DFT results

formula  symmetry  system  functional  remark  result
Ti2Si (titanium silicide)  P4/nmm, No. 129  -  PBEsol  -  elastic constant C33 311.7 GPa; elastic constant C44 80.97 GPa; VRH Poisson's ratio 0.344
VMoWSi3C6  P3m1  2 + 2 superlattice  r²SCAN  -  density of states within about 0.4 eV of the Fermi energy 0.404 states/eV per atom
intermetallic NbMo2Al  P4/mmm, No. 123  -  r²SCAN+SOC  -  E_form -0.09 eV per atom
LaFeC2 (lanthanum iron carbide)  Cc, No. 9  -  PBEsol  -  avg. distance from La to its 14 NNs 2.879 Å
ordered Si0.5Ge0.5SSe  C2/m, No. 12  1 + 1 superlattice  rev-vdW-DF2  -  volume 26.7 A^3/atom
BaSrFeRuO6  R-3m, No. 166  2 + 2 superlattice  PBEsol  -  volume 12.1 A^3/atom
IrPtSi2  Pmc21  1 + 1 superlattice  r²SCAN  -  avg. distance from Ir to its 10 NNs 2.636 Å
intermetallic Sc2IrCo  Fm-3m, No. 225  -  HSE06  -  volume 16.5 A^3/atom
NiB  Cmcm  -  HSE06  -  bulk modulus 281 GPa
intermetallic FeAuGa2  Pmma, No. 51  -  HSE06  -  computed energy gap 0.00 eV
intermetallic Ti2Rh  C2/m, No. 12  -  HSE06  -  volume 15.5 A^3/atom
intermetallic Nb6InSn  P-4m2, No. 115  2 + 2 superlattice  SevenNet-l3i5 (machine-learned potential)  -  volume 19.0 A^3/atom
VGe2 (vanadium germanide)  I4/mmm, No. 139  -  PBEsol  -  density of states within about 0.4 eV of the Fermi energy 0.468 states/eV per atom
intermetallic HfPdRuCu  P4/mmm, No. 123  1 + 1 superlattice  PET-OMAD-S (machine-learned potential)  -  volume 14.6 A^3/atom
intermetallic RuCo  Pmma, No. 51  -  MS-PBEl  -  density of states within about 0.4 eV of the Fermi energy 1.031 states/eV per atom; spin polarization around the Fermi energy 9.53 %; highest spin magnetic moment among all atomic sites 0.929 μ_B
Mo2RuPtSi2 (molybdenum ruthenium platinum silicide)  Pmc2_1, No. 26  1 + 1 superlattice  PET-MAD-S 1.6 (machine-learned potential)  -  Hill-averaged shear modulus G_H 80.53 GPa; Young's modulus (Voigt–Reuss–Hill average) 216.2 GPa; ω_max(Γ) of the simulation cell 426.3 1/cm; VRH Poisson's ratio 0.343; polycrystalline longitudinal sound velocity 5.613 km/s; transverse wave speed c_T in a polycrystalline solid 2.746 km/s
Co4LiGaGe2 (cobalt lithium gallium germanide)  P4/mmm, No. 123  1 + 1 superlattice  PBEsol+DMFT  -  largest persistent d-electron local moment in the paramagnet 0.194 μ_B; highest instantaneous on-site magnetic moment of the d electrons 1.362 μ_B; quasi-particle mass in units of the bare band mass 1.479
LuScCu2Si2 (lutetium scandium copper silicide)  P-3m1, No. 164  1 + 1 superlattice  WC  -  density of states within about 0.4 eV of the Fermi energy 0.440 states/eV per atom
ordered Fe2Rb0.5K0.5Se2  P4/mmm, No. 123  1 + 1 superlattice  PBEsol  -  computed energy gap 0.00 eV
intermetallic W2Pd4CdAu  R-3m, No. 166  2 + 2 superlattice  PBEsol  -  density of states within about 0.4 eV of the Fermi energy 0.743 states/eV per atom
intermetallic TaMoRhCu5  Cm, No. 8  2 + 2 superlattice  PET-OMat-S (machine-learned potential)  -  volume 13.5 A^3/atom
ordered Zn0.5Cd0.5S0.5Se0.25Te0.25  P-4, No. 81  2 + 2 superlattice  revTPSS  -  harmonic mean of the directional hole effective masses 0.298 m_e
PbSiGe6C2  Pmm2, No. 25  2 + 2 superlattice  PBEsol  doubtful  density of states within about 0.4 eV of the Fermi energy 0.211 states/eV per atom
TiSeS  P-4m2, No. 115  2 + 2 superlattice  r²SCAN  -  reflectance at 589 nm 35.54 %; n(589 nm) 2.473; extinction coefficient k at 589 nm 1.812; n(193 nm) 1.026; extinction coefficient k at 193 nm 1.562
ordered Cs0.5K0.5BaSb  P-6m2, No. 187  2 + 2 superlattice  LDA  doubtful: it includes the strain energy of another functional's geometry  E_form -0.83 eV per atom
ordered Mg0.5Zn0.5O  P4/nmm, No. 129  2 + 2 superlattice  PBEsol  -  bulk modulus 173 GPa
KAlSb (potassium aluminum antimonide)  C2/m, No. 12  -  r²SCAN  -  electron effective mass m* 0.34 m_e
PbSnSe2 (lead tin selenide)  -  isolated sheet  HSE06  doubtful  E_vac − E_CBM 4.98 eV
InGaAl2N3P  R3m  1 + 1 superlattice  WC  -  density of states within about 0.4 eV of the Fermi energy 0.135 states/eV per atom
MnCoFe6Pd2Ni2  Pm, No. 6  2 + 2 superlattice  PBEsol  doubtful  avg. distance from Mn to its 12 NNs 2.529 Å; avg. distance from Co to its 12 NNs 2.525 Å
intermetallic LaCoGa2Bi  P4/mmm, No. 123  -  PBEsol  -  volume 21.9 A^3/atom
intermetallic MgZr2  R-3m, No. 166  -  r²SCAN  -  lattice constant a 3.235 Å; unit cell dimension c 23.35 Å; D_calc 4.867 g/cc; average nearest-neighbour interatomic distance 3.135 Å; avg. distance from Zr to its 12 NNs 3.202 Å